W2Mg5CaO12 (P-1) | SCAN (remark: doubtful: it includes the strain energy of another functional's geometry) | energy of mixing from Ca3WO6 and Mg3WO6 in the P21/c structure 39.20 meV/atom